According to r²SCAN ΔSCF on r²SCAN+rVV10 geometries, a surface Zn atom (bonded to 4 O; 1.3 Å below the adsorbate-free surface's top heavy atom) beside intact adsorbed SiMe3(NMe2) on hydroxylated wurtzite ZnO(0001) (5.6 bridging OH/nm²) (adsorbate coverage of 0.92 per nm²) (remark: its lab check passed, but had no case like this; the slab has an unscreened polarization field; the slab's own field lowers the top's lines by roughly 0.2 eV against the substrate's; its calibration, in a metal, may not carry over; a bond of the surface opens) has a binding energy Eb of the zinc 2p3/2 level with respect to the vacuum level of the surface without adsorbates (calibrated to one measured line) of 1024.34 eV.